Simulation summary

r²SCAN gives SmRu2Ge2 (I4/mmm, #139) a formation enthalpy of -0.72 eV/atom.

DD-r2SCANH predicts that silicon disulfide (P21/c, #14) has a calculated bandgap energy of 4.88 eV.

r²SCAN gives GaTiV2N2 (P63/mmc, #194) a shear modulus of elasticity of 139 GPa and a Young's modulus of 336 GPa.

r2SCAN+rVV10 gives Rb3Gd2ScO6 (C2/m, #12) a shear modulus of elasticity of 54 GPa and a Young's modulus of 136 GPa.

GGA-PBEsol predicts that LiScIr4Si4 (P4/mmm, #123) has a ρ of 9.96 g/cm³, an energy relative to competing phases of 51 meV per atom and a DOS at EF of 0.35 per eV per atom.

r²SCAN predicts that Ba2OsO6 (P-3m1) has a bulk elastic modulus of 88 GPa.

r²SCAN predicts that K2Ta3S6 (P63/mcm, #193) has a ρ of 5.71 g/cm³, an energy relative to competing phases of 16 meV per atom, a cohesive energy Ec of 5.34 eV/atom and a DOS at EF of 0.30 per eV per atom.

r²SCAN predicts that Mn3Ni2Si (Fd-3m, #227) has an average volume per atom of 12.7 Å3/atom.